First-principles data

[ωB97X-D3(BJ)] the reactant complex of the gas-phase protolysis Al(CH3)2F + HF → Al(CH3)F2 + CH4, singlet: entropy at 298 K and 1 bar relative to the separated reactants = -135.5 J/(mol K), total Hirshfeld charge on the first reactant's atoms = -0.12 e
[ωB97X-D3(BJ)] reactant complex of the gas-phase ligand exchange Ir(cod)Cp + AlCl3 → Ir(cod)Cl + AlCpCl2, singlet; cod: 1,5-cyclooctadiene: entropy at 298 K and 1 bar relative to the separated reactants = -176.8 J/(mol K), total Hirshfeld charge on the first reactant's atoms = 0.35 e
[ωB97X-D3(BJ)] product-side complex on the gas-phase abstraction pathway from Pt(CH3)2(CO)2 + O to Pt(CH2)(CH3)(CO)2 + OH, triplet state: entropy at 298 K and 1 bar relative to the separated reactants = -100.3 J/(mol K), Pt-O distance (additional bond between the two reactants) = 2.25 Å, Pt-O Mayer bond order (additional bond between the two reactants) = 0.61, total Hirshfeld charge on the first reactant's atoms = 0.38 e, net spin population on the first reactant's atoms = 1.50
[ωB97X-D3(BJ)] product-complex minimum on the gas-phase potential energy surface for the protolysis TaH3I2 + H2 → TaH4I + HI, multiplicity = 1: entropy at 298 K and 1 bar relative to the separated reactants = -112.1 J/(mol K), total Hirshfeld charge on the first reactant's atoms = 0.07 e